Simulation summary

With DFT-HSE06, we obtain for F4LiLu(001) surface (space group I41/a) (10.5-Å-thick slab) a calculated energy band gap of 8.86 eV. When bulk F4LiLu (scheelite, I41/a) is measured, the band gap is 11.0 eV.
Calculations on AsGaSiTe (space group P3m1) with vdW-DF-C09 yield a calculated energy band gap of 0.32 eV.
With DFT-HSE06, we obtain for CrRh2 (space group Cmcm) a calculated energy band gap of 0.00 eV.
Calculations on ScZn2Zr(110) surface (space group Fm-3m) (7.0-Å-thick slab) with DFT (LDA) yield a calculated energy band gap of 0.00 eV.
With DFT-HSE06, we obtain for MoTa2W2(11-20) surface (space group R-3m) (9.0-Å-thick slab) a calculated energy band gap of 0.00 eV.
Calculations on AuCaSnY(110) surface (space group F-43m) (10.3-Å-thick slab) with DFT (LDA) yield a calculated energy band gap of 0.00 eV.
Calculations on Au3MgZn4(010) surface (space group C2/m) (5.5-Å-thick slab) with DFT-r2SCAN yield a calculated energy band gap of 0.00 eV.
Calculations on BiScSe3(010) surface (space group P21/m) (3.9-Å-thick slab) with WC yield a calculated energy band gap of 1.70 eV.